Task: estimate the rev-vdW-DF2 result for an interstitial F atom beneath the θ-CuAl2(001) surface with Al termination (energetically most favourable site up to 2.15 Å into the slab, at 1.4 F atoms per square nanometre).
Answer: height h of F above the top atoms of the bare surface -1.71 Å, closest fluorine–aluminum contact distance 1.83 Å and QTAIM charge of F -1.05 e